Computed values

* SrNiAl$_{4}$ [Cmcm]: r2SCAN ρλ along the worst axis 28.3 ×10⁻¹⁶ Ω m²
* SmTiGe [P4/nmm]: r2SCAN ρλ along the worst axis 70.3 ×10⁻¹⁶ Ω m², current spin polarization 58 %